DFT results

At the r²SCAN+rVV10 level, Co₂AlSi₂(01-11) on an InGaAs₂(001) [zincblende (100)] substrate shows a minimum atom–atom distance between film and substrate of 2.38 angstrom and a dipole-induced potential shift at the interface of 0.40 eV. According to r²SCAN+rVV10, Mo(110) on a SrSb₂O₆(10-11) substrate has a minimum atom–atom distance between film and substrate of 2.04 angstrom and a dipole-induced potential shift at the interface of 0.34 eV. At the r²SCAN+rVV10 level, P4/mmm MnIr(112) on F-43m BAs(110) shows a minimum atom–atom distance between film and substrate of 2.03 angstrom and a dipole-induced potential shift at the interface of -0.95 eV. According to r²SCAN+rVV10, P21/c MoO2(10-1) on Pnna SnWO4(010) has a minimum atom–atom distance between film and substrate of 2.44 angstrom and a dipole-induced potential shift at the interface of 2.02 eV.